Computed values

Task: estimate the DFT-PBEsol result for Ge substituting for Si in La2InSi2 [P4/mbm] (1 in 12).
Answer: electronic density of states near the Fermi level (within about 0.4 eV) 0.468 states/eV per atom

Task: estimate the TASK result for a Cl-on-O substitution (site 2 of 3) in monoclinic TaCsP2O8 [C2/m] (1 in 24).
Answer: total magnetic moment per cell 1 μB and max. atomic spin moment ms 0.372 μB

Q: What does DFT-r2SCAN give for the (100) surface of tetragonal Sc4GeS3 [I4/mmm] (5.2 Å film) (remark: doubtful)?
A: The work function is 3.4 eV.

Q: What does PET-MAD-S 1.6 (machine-learned potential) give for orthorhombic BiFr9Sb2 [Immm]?
A: The ΔHf is -0.3 eV/atom.

Q: What does DFT-r2SCAN give for tetragonal AlGa2Ir3 [P4/mmm]?
A: The cell length a is 3.014 angstrom, the lattice constant c is 9.056 angstrom, the density ρ is 15.00 g/cm^3, the mean nearest-neighbour distance is 2.608 angstrom and the closest atom–atom distance is 2.599 angstrom.

Task: estimate the HISS result for the (10-10) surface of K2HF [R-3m] (6.7 Å film).
Answer: calculated bandgap energy 2.5 eV

Task: estimate the DFT-r2SCAN result for Ag substituting for Zn in Au3Zn [P-6m2] (1 in 9).
Answer: cell length a 2.943 angstrom, lattice constant c 9.008 angstrom, average of the 12 shortest interatomic distances from the doping site 2.840 angstrom and atomic volume change ΔΩ/Ω0 0.474 %

Q: What does DFT-r2SCAN give for a neutral Nb monovacancy (site 5 of 6) in triclinic Sn3Ga3Nb10 [P1] (32-atom cell, from the pure elements)?
A: The energy of formation is 1.8 eV.